Simulation summary

1. B6Sb5As [Cm]: DFT (PBEsol) mean distance from As to its 4 nearest neighbours 2.105 Å, mean distance from Sb to its 4 nearest neighbours 2.261 Å